At the r²SCAN level, an interstitial F atom in monoclinic YAl$_3$N$_4$ [Cm, #8] (ordered alloy) shows a distance from the F atom to its nearest neighbour, Al (charge -1) of 1.97 Å. According to DD-RSH-CAM, a substitutional F impurity at the As site in zinc blende aluminium arsenide has a distance from the F atom to its nearest neighbour, Al (charge -2) of 1.74 Å and a displacement of the F atom from the lattice site (charge -2) of 1.38 Å.